DFT results

| Compound | System | Functional | Remark | Result |
|---|---|---|---|---|
| InGaZnO4 quenched into the amorphous state at 270 K ps⁻¹ | O atom (bonded to 1 In, 1 Ga and 2 Zn; 3.72 Å from the defect) at interstitial H (charge -1; as a hydroxyl; nearest metals Ga at 2.5 Å, Ga at 2.6 Å, Zn at 2.6 Å, In at 2.7 Å and Ga at 2.8 Å) | LAK on r2SCAN geometries | such values missed their lab check; a learned potential made the glass; it may ionize in a larger cell; metals trap two of the electrons, and in HSE06 such forms are almost never as stable as charge +1; includes a lasting rearrangement of the glass | ¹⁷O NMR quadrupolar coupling parameter C_Q -3.82 MHz |
| the gas-phase dissociative ionization e⁻ + LaCl3(NHMe2) → LaCl2(NHMe2)⁺ + Cl + 2 e⁻ | - | PBE0-D3(BJ)//ωB97X-D3(BJ) | not checked against measurements | Eth (thermochemical, 0 K) 10.59 eV |
| amorphous SiO2 with 4.1 OH/nm² | reaction O-H* + Zr(NMe2)4 → O-Zr(NMe2)3* + HNMe2 (Zr(NMe2)4 = tetrakis(dimethylamido)zirconium) at a full inhibitor layer of acetic acid (bound by AcOH + OH* → C2H3O2* + H2O; 3.4 per nm²), slab cell with a surface area of 1.45 nm² | rev-vdW-DF2//r2SCAN+rVV10 | not checked against measurements; from a constrained structure, not a true saddle; one patch of a glass that a learned potential made; the slab has a lower form | apparent barrier (transition state vs. separated reactants) 0.23 eV; Ea from the adsorbed state 1.10 eV |
| S in fcc Cu (at the Σ3 (112)[1-10] STGB) | replacing Cu, 6.39 solute atoms per nm² | DFT (r2SCAN) | - | closest S-Cu approach 2.42 Å; shortest S–S interatomic distance 2.53 Å; Bader charge on the sulfur solute -0.61 e; grain boundary expansion relative to the clean boundary, measured along the boundary normal 0.31 Å |